First-principles data

full matrix elements in PBEsol, on HSE06's bands predicts that thortveitite (Sc2Si2O7) [C2/m] (carriers: holes) has a mobility of holes computed using the full matrix elements of 3 cm² V⁻¹ s⁻¹.

full matrix elements in PBEsol, on HSE06's bands predicts that TaAuCu$_2$Te$_4$ [P-42m] (carriers: holes) has a mobility of holes computed using the full matrix elements of 740 cm² V⁻¹ s⁻¹.

full matrix elements in PBEsol, on HSE06's bands gives N$_2$S$_4$O$_2$ [P-1] a mobility of holes computed using the full matrix elements of 1 cm² V⁻¹ s⁻¹.

full matrix elements in PBEsol, on HSE06's bands predicts that ordered W$_{0.5}$Mo$_{0.5}$S$_2$ [P-6m2] (carriers: holes) has a mobility of holes computed using the full matrix elements of 840 cm² V⁻¹ s⁻¹.